Simulation summary

Calculations on W3Mo5 (space group Cmm2) (+3.6% uniaxial strain along [100], other dimensions held) with r2SCAN meta-GGA yield a mean distance to the closest neighbouring atom of 2.768 angstrom, a shortest W nearest-neighbour distance of 2.768 angstrom and a longest center-to-vertex distance in the W coordination polyhedron of 2.775 angstrom.
Calculations on Ti2MoFe (space group No. 10) (uniaxially strained by +2% along [001], zero transverse strain) with DFT (PBE) yield a mean distance to the closest neighbouring atom of 2.582 angstrom, a shortest Mo nearest-neighbour distance of 2.620 angstrom and a longest center-to-vertex distance in the Mo coordination polyhedron of 3.134 angstrom.